We ran LC-ωPBE-D3(BJ)/SMD//B3LYP-D4 on the aqueous cleavage of the Si-Si bond of SiH2(SiH3)-SiH3 (a cluster model of silicon) by HF2⁻ (no further explicit waters, etchant at 1 mol/L, associative path) (remark: this method missed its lab check; in ωB97M-V/SMD it lies below a neighboring minimum, so is no barrier from that side; with so few waters the separated reactants lie too high, so the etchant seems too reactive) and found that its G_rel of the second TS (Si–Si bond rupture, 25 °C, zero at the isolated reactants) is 92.7 kJ/mol and its Gibbs energy ΔG of transition state 3 (hydrogen transfer step) with respect to infinitely separated reactants at 25 °C is 91.9 kJ/mol.
When a Si dangling bond (backed by three Si, a centre of the Pb family) with added CH3 near the interface of interface model 3 of SiO2 on Si(001) (0.9 angstroms inside the silicon from interface 1) is calculated with DFT-r2SCAN (remark: one site in one model; the site was built around H, so may be tight; a lower structure may be missing; its depth differs with its charge; not checked against measurements), the Eb (positive if bound) relative to an isolated CH3 radical at fixed charge 0 is 2.94 eV, the Eb (positive = bound) vs. free CH3 radical, EF = E_VBM of Si is 2.94 eV, the passivation energy relative to a free CH3 radical (positive for binding), mid-gap Fermi level in Si is 2.94 eV and the binding energy relative to an isolated CH3 radical (positive if bound), EF at the Si conduction-band minimum is 2.77 eV.
We ran r²SCAN-D4/SMD//B3LYP-D4 on aqueous H2O2 oxidation, with HF participating, of the Si–Ge bond in a cluster mimicking SiGe (SiH(GeH3)(OH)-GeH3) (3 additional explicit water molecules, 1 M preassociated etchant, stepwise oxidation) (remark: this method missed its lab check) and found that its complexation free energy at 25 °C (reactant complex minus separated reactants) is 10.5 kJ/mol, its Gibbs energy change at 25 °C on going from the separated reactants to transition state 1 (Si-O formation accompanied by 5 H transfers) is 57.8 kJ/mol, its G_rel of the intermediate (adduct, 25 °C, separated reactants as reference) is 47.5 kJ/mol, its ΔG_TS2 relative to the separated reactants, concerted Ge-O formation, Si-Ge and O-O scission and 3 H transfers, 25 °C is 48.4 kJ/mol and its Gibbs free energy of the product complex relative to the separated reactants at 25 °C is -442.4 kJ/mol.
We ran PBEsol ΔSCF on r²SCAN+rVV10 geometries on a Xe atom (no bond to the surface) of reacted XeF2 (split into Xe (with no bond to the surface), F (on Ga) and F (on As)) on bare, unpassivated (110) GaAs (adsorbed at a surface density of 0.74 × 10¹⁴ per cm²) (remark: its lab check passed, but had no case like this; other products may be lower) and found that its Xe 3d5/2 core-level binding energy (CLBE, from the surface's pre-adsorption vacuum level, aligned to one measured peak) is 675.09 eV.
When the Sn_In–Vac_In complex in cubic indium(III) oxide (In sites: CN = 6 to O, d_avg = 2.18 Å, and CN = 6 to O, d_avg = 2.19 Å, M = 1 μB (q = +1), 0 μB (q = 0)) is calculated with DFT-r2SCAN (remark: one charge is never the lowest (negative U)), the offset ΔQ of the potential energy curve minima for charge states +1 and 0 is 3.37 amu^½ Å and the largest shift in atomic position between the relaxed +1 and 0 charge states is 0.13 angstrom.
When iridium dioxide (P4_2/mnm, #136) (rutile-type, [110] uniaxial tension, all other stress components relaxed) is calculated with DFT-r2SCAN, the E_strain at tensile strain ε = 1% is 1.5 meV per atom, the E_strain at tensile strain ε = 2.5% is 9.2 meV per atom, the E_strain at tensile strain ε = 5% is 34.3 meV per atom, the E_strain at tensile strain ε = 7.5% is 72.4 meV per atom, the E_strain at tensile strain ε = 10% is 120.8 meV per atom and the E_strain at tensile strain ε = 12.5% is 176.6 meV per atom.
We ran DFT-HSE06 on the Ag_Zn defect in sphalerite zinc(II) selenide (total magnetic moment 1 μB for q = 0 and 0 μB for q = -1) (remark: such energies were too low in their lab check) and found that its vertical emission energy for radiative electron capture at charge state 0 is 1.86 eV, its vertical absorption energy for exciting an electron from the defect at charge -1 to the conduction band is 2.18 eV, its vertical emission energy for radiative hole capture at charge state -1 is 0.24 eV and its optical ionization energy (vertical) for hole detrapping from charge 0 is 0.56 eV.
When the V_O + 2H defect close to the interface of HfO2/SiO2 on Si0.75Ge0.25(001) strained to match Si (distance to interface 1: 1.3 Å, in the a-SiO2 that adjoins the (001)-oriented top surface of Si0.75Ge0.25 there) is calculated with HISS (remark: one site in one model; the passivant doesn't stay bonded at the defect; its depth differs with its charge; not checked against measurements), the Eb relative to 2 free H atoms (positive if bound), at fixed charge q = +1 is 3.71 eV.
When the Hf_Y–Vac_Y complex in cubic yttria (defect charge -2, sites: Y (6 × O at 2.28 Å) and Y (6 × O at 2.25–2.33 Å)) is calculated with DFT-r2SCAN, the q_Bader(O) for one atom 1.5 Å from the defect center is -1.39 e, the q_Bader(O) for one atom 1.6 Å from the defect center is -1.37 e, the mean QTAIM charge q(O) of 2 atoms 2.9 Å from the centre of the defect is -1.44 e, the mean QTAIM charge q(Y) of 2 atoms 3.0 Å from the centre of the defect is 2.20 e, the q_Bader(O) for one atom 3.0 Å from the defect center is -1.42 e and the q_Bader(O) for one atom 3.2 Å from the defect center is -1.45 e.
When an O atom (bonded to 1 In and 3 Zn; 3.79 Å from the defect) at an O vacancy (charge 0; the missing O was bonded to 4 Zn; nearest metals Zn at 1.6 Å, Zn at 1.8 Å, Zn at 1.9 Å, Zn at 2.1 Å and Zn at 3.5 Å) in amorphous ternary oxide containing indium and zinc in a mole ratio of 1 to 3 is calculated with HSE06 on r²SCAN geometries (remark: such values missed their lab check; a learned potential made the glass; the sign means little, as η is near 1), the ¹⁷O quadrupolar coupling constant C_Q is -2.72 MHz.
We ran HISS on the Zn_Al–H_i complex in alpha-aluminum oxide (R-3c, #167) (total magnetic moment 2 μB for q = +2 and 1 μB for q = +1) (remark: it has rearranged away from the named sites; this method missed its lab check) and found that its (2+/+) double donor level above the valence band is 0.92 eV and its (2+/+) double donor level below the conduction band is 8.52 eV.
When a W atom (bonded to 6 F, and to O of the surface) of intact adsorbed WF6 on (10-10)-oriented AlN whose outermost Al atoms each carry one OH and whose outermost N atoms each carry one H (adsorbed at a surface density of 1.08 × 10¹⁴ per cm²) is calculated with r²SCAN ΔSCF on r²SCAN+rVV10 geometries (remark: not checked against measurements; the surface is metastable, as it has a lower form; partly dissociated, with a bond stretched by over 18%; at best metastable, as a reacted form is lower; a bond of the surface opens; less sure for a transition metal in a compound), the W 4f7/2 initial-state shift vs. W bound to 6 F in WF6(g) is -1.69 eV.
We ran DFT-PBEsol on the band of the Si-N stretch of NH2 bonded to Hf and Si (one mode per cell) at the reacting site before the step N-Hf(NH2)(NMe2)2* + NH3 → N-Hf(NH2)2(NMe2)* + HNMe2 (earlier: Hf(NMe2)4 binds at N-H and loses NMe2 as HNMe2, then NH3 replaces the grafted group's NMe2 with NH2, releasing HNMe2) on NH2/NH-terminated β-Si3N4(0001) (6.0 NH2 nm⁻², 6.0 NH nm⁻²) (1.5 nm² per periodic cell) (remark: not checked against measurements) and found that its out-of-plane IR intensity per cell is 60 km/mol.
When randomly distributed substitutional Ru on Ni sites in nickel monoaluminide (Pm-3m, #221) (defect-to-lattice-site ratio 6.1:100, corresponding to 12% of the nickel positions) is calculated with DFT-PBEsol, the atomic RMSD from ideal lattice sites is 0.04 angstrom and the maximum principal strain across cells, referenced to the volume-matched perfect crystal, with an uncertainty of up to 2 percentage points is 0.4 %.
We ran r²SCAN+rVV10 + harmonic transition-state theory on rescaled rev-vdW-DF2 geometries and vibrations on inward diffusion of N at the Al/Ru-terminated RuAl(110) surface (the most weakly bound atom of an adsorbed layer of 5.3 N atoms/nm² (4 per cell), with the others left on the surface, from its most stable site on the surface to that up to 2.15 Å deep) (remark: not checked against measurements; the slab may have a lower magnetic state) and found that its decimal logarithm of the rate constant k in reciprocal seconds at 200 °C is -2.7, its decimal logarithm of the rate constant k in reciprocal seconds at 300 °C is 0.0 and its decimal logarithm of the rate constant k in reciprocal seconds at 400 °C is 2.0.
When Ti-N cleavage by F⁻(aq) in Ti(OH)3-NHTi(OH)3 (oxidized Ti nitride surface, cluster model) (with 3 extra explicit water molecules and 1 M etchant, route where the new group first attaches to the metal) is calculated with LC-ωPBE-D3(BJ)/SMD//B3LYP-D4 (remark: this method missed its lab check; the change with temperature is unreliable; the metal has fewer neighbors than in many solids, so may react far more easily than its film; the metal may hold too few waters; ωB97M-V's barriers on metals are below measured ones; forms with a further bridge, which can be much lower, were left out), the log10 of the per-bond transition state theory rate in s⁻¹ at 80 °C in 1 M etchant is 8.3.
When the product complex of the gas-phase ligand exchange Zn(C2H5)2 + Al(N(CH3)2)3 → Zn(N(CH3)2)(C2H5) + Al(N(CH3)2)2(C2H5) (spin singlet) is calculated with ωB97M-V//ωB97X-D3(BJ) (remark: not checked against measurements), the H(298 K) − ΣH(free reactants, 298 K) is -142.8 kJ/mol.
We ran transition-state theory with Eckart tunneling on ωB97M-V//ωB97X-D3(BJ) on the gas-phase reaction of Ir(C2H4)(acac) with CH3OH to give IrH(C2H4)(CH3O)(acac) (acac: acetylacetonate) (remark: this method missed its lab check on rates; overstated, as the saddle lies below the reactants; may be far slower at low pressure) and found that its common logarithm of the high-pressure limiting rate coefficient in cm³ molecule⁻¹ s⁻¹ at 100 °C is -9.5, its common logarithm of the high-pressure limiting rate coefficient in cm³ molecule⁻¹ s⁻¹ at 200 °C is -10.3, its common logarithm of the high-pressure limiting rate coefficient in cm³ molecule⁻¹ s⁻¹ at 300 °C is -11.0 and its common logarithm of the high-pressure limiting rate coefficient in cm³ molecule⁻¹ s⁻¹ at 400 °C is -11.5.
When reacted Sn(NMe2)4 (split into C6H18N3Sn (on Ge) and C2H6N (on Ge)) on Ge(100)-p(2×2) (clean, buckled dimers) (adsorbed at a surface density of 0.78 × 10¹⁴ per cm²) is calculated with r²SCAN on r²SCAN+rVV10 geometries (remark: other products may be lower), the adsorption-induced vacuum level shift ΔE_vac (relative to the surface without adsorbate) is -0.89 eV.
When interstitial K in amorphous WSi2 (largest interstitial voids as initial sites, relaxed, arithmetic mean over sites) is calculated with DFT-r2SCAN (remark: a learned potential made the glass), the atoms-in-molecules (AIM) charge on K at the saddle of the easiest diffusion jump is 0.60 e, the V_Bader(K) at the lowest-barrier saddle point is 14.3 Å^3, the magnetic moment of K at the saddle point of the lowest-barrier hop is 0 Bohr magnetons and the nearest-neighbor distance of K at the saddle point of the lowest-barrier hop is 2.73 angstrom.
When an extra B atom in amorphous Ru50Ta50 (mean over cells) is calculated with r²SCAN on a learned potential's geometries (remark: one hop may have a higher saddle; an unconverged hop may be higher; a learned potential made the glass), the mean elementary jump distance along the easiest system-spanning path is 1.6 angstrom.
We ran optB88-vdW//rev-vdW-DF2 on SiH3SiH2 adsorbed on the Si-terminated (112) surface of tetragonal WSi2 precovered with Si at 9.6 nm⁻² (slab cell with a surface area of 1.24 nm²) (remark: the same calculation in rev-vdW-DF2 missed its lab check on clean surfaces; the surface itself rearranges) and found that its E_form using SiH4 gas and H2 gas as references is -0.87 eV and its adsorption energy penalty vs. the clean surface (positive = weaker binding) is 0.11 eV.
We ran DFT (LDA) on antipolar orthorhombic (Pbca) ZrO2 with Y on 6.25% of the cation sites and W on 3.12% of the cation sites (stress-free, one quasi-random Zr29Y2WO64 cell) (remark: not checked against measurements) and found that its energy difference from the polar Pca2_1 phase, E − E(Pca2_1) is -14.2 meV per formula unit.
When the Ta_In defect in zinc-blende indium(III) phosphide (most stable geometry for each charge state) is calculated with DFT-HSE06, the relaxation volume of the defect with charge 0 is -4.4 Å^3, the formation energy sensitivity to equibiaxial tensile strain in the (001) plane for the defect with charge 0, ∂E_form/∂ε is 17 meV/% and the strain derivative of the defect formation energy under uniaxial tension along [110], charge state 0 is 9 meV/%.